Computed values

r2SCAN+D3(BJ) gives a sheet of Sb6STe8 (space group Cm) (2 layers) (remark: doubtful) an electron affinity of 4.53 eV.

HSE12s predicts that PtPd2Ti3Ge2Si (space group Amm2) has a calculated band gap of 0.00 eV.